Calculated properties

ωB97M-V//r2SCAN+rVV10 run on OH-terminated α-cristobalite SiO₂(101) (4.9 single silanols/nm²), etch step (*O)3Si(OH) + HF(g) + MeOH(g) → (*O)3SiF + CH3OH(g) + H2O(g) (HF replacing OH, with MeOH as the proton's relay), surface unit cell of 1.63 nm² (remark: r2SCAN+rVV10 missed its lab check on barriers) finished: E_a from the adsorbed state = 0.97 eV, E_TS relative to the separated reactants = -0.36 eV, E_a,rev (from the adsorbed products) = 0.98 eV, E_a,overall (largest rise from any state to a later one, incl. desorption) = 1.03 eV